| Crystal | Functional | Remark | Result |
|---|---|---|---|
| amorphous Ba0.6Nd0.4O1.2 on 4H-SiC | r2SCAN with hybrid band edges | a learned potential made the glass; 4f levels left out | valence-edge offset (hole barrier) 1.37 eV |
| IrLa on amorphous HfSiO4 | r2SCAN with HSE06 band edges | a learned potential made the glass; doubtful | barrier height ΦBp 5.15 eV |